Computed values

We ran GFN1-xTB (tight binding) on RuCo₃Si₈ in C2/m (remark: without LO-TO splitting) and found that its highest Γ-point phonon frequency is 415 cm⁻¹.
When ordered Si₀.₅Ge₀.₅ in Imm2 (biaxially strained by -1.5% in the (001) plane) is calculated with LDA, the volume is 21.4 Å³/atom.
When Nb₂CrCo₃ in P6₃/mmc is calculated with r2SCAN, the volume is 12.7 Å³/atom.
When RuFe in Cmmm is calculated with PBEsol, the net magnetic moment μ is 1.50 μB/atom.